Computed values

Y₂ZrGeTe₆ [C2/m, no. 12] by r2SCAN+rVV10 => crystal density 5.67 g/cm^3, energy relative to competing phases 76 meV per atom, atomization energy per atom 4.48 eV atom⁻¹
Co₇Si [Im-3m, no. 229], double counting: fixed, bands: pbesol, kelvin: 600 by PBEsol+DMFT at 600 K with a fixed double counting => relative DMFT spectral weight of the magnetic ions at the poorer gap edge (taken as 0 for no gap or a gap set by a wide band) 0.00 %, average long-lived magnetic moment of the Co atoms from DMFT 0.96 μB
Zr₃N(0001) slab [P-31m, no. 162] by DFT (r2SCAN) => workfunction 4.43 eV
Cu₄Co₅Se₈ [P4/mmm, no. 123], double counting: fixed, bands: pbesol, kelvin: 600 by PBEsol+DMFT at 600 K with a fixed double counting, paramagnetic => DMFT spectral gap in the paramagnetic state 0.0 eV, DMFT mass enhancement 1.47, Sommerfeld coefficient γ per formula unit from DMFT 55.0 mJ/(mol K²), maximum single-axis long-lived local moment of the paramagnetic phase from DMFT 0.99 μB, largest equal-time local moment along one axis in DMFT 1.70 μB
Ti₃MoMn₆Al₂(01-13) slab [P3m1, no. 156] by DFT (r2SCAN) => specific surface energy 2.09 J/m²
Co4Ni4Pd [I4/mmm] by DFT (r2SCAN) => bulk modulus 214 GPa
La2CuNiO5 [P2/c], (10-1) surface by r2SCAN+U => IP 5.01 eV
Ta7Bi [F4132], no spin by DFT (r2SCAN) => formation enthalpy 0.03 eV atom⁻¹
SrW₂O₇ [P-1, no. 2], non-spin-polarized by DFT (r2SCAN) => crystal density 6.68 g/cm^3, atomization energy per atom 6.40 eV atom⁻¹
BaPd₄Sn₁₂(1 1 0) slab [Im-3, no. 204] by DFT (r2SCAN) => specific surface energy 0.76 J/m²
BeSn₂N₂ [P2₁, no. 4] by r2SCAN+rVV10 => formation enthalpy -0.28 eV atom⁻¹
Ba₃YInSb₄ [P2₁2₁2₁, no. 19] by hybrid DFT (HSE06) => total magnetic moment per atom 0.00 μB/atom
Mn₅AgAs₂ [I4/mcm, no. 140] by r2SCAN+rVV10 => total magnetic moment per atom 0.00 μB/atom
FeIr₂Be [Fm-3m, no. 225] by DFT (r2SCAN) => maximum atomic magnetic moment μ_max 3.28 μB, μ_0M_s 0.98 T, abs(P(EF)) 77 %, energy gain of the FM state over the most stable alternative spin configuration 115 meV per magnetic atom
SrBC₂ [Pnma, no. 62] by r2SCAN+rVV10 => total magnetic moment per atom 0.00 μB/atom
In₂WO₅(O₂) [Pna2₁, no. 33] by r2SCAN+rVV10 => mean atomic volume 11.8 Å³ per atom
GdCo [I4₁/amd, no. 141] by DFT (r2SCAN) => mean atomic volume 21.5 Å³ per atom
Ni₂O(SO₄)₂·9H₂O [P1, no. 1] by HSE06+D3 (remark: the magnetic order is undecided) => total magnetic moment per atom 0.05 μB/atom
MgCrAs [P4/nmm, no. 129] by r2SCAN+rVV10 => formation enthalpy -0.46 eV atom⁻¹
Cu₃VO₅ [C2/m, no. 12] by r2SCAN+U => formation enthalpy -1.34 eV atom⁻¹
Ag2GaIO6 [R3] by hybrid DFT (HSE06) => computed smallest direct gap 1.72 eV
AlGeO3 [P-31m] by DFT (r2SCAN) => crystal density 4.21 g/cm^3, energy relative to competing phases 19 meV per atom, atomization energy per atom 5.66 eV atom⁻¹
GeNbO₄ [P2₁/c, no. 14] by DFT (r2SCAN) => total magnetic moment per atom 0.00 μB/atom
GeMo₂N₄ [Pc, no. 7] by DFT (r2SCAN) => formation enthalpy -0.33 eV atom⁻¹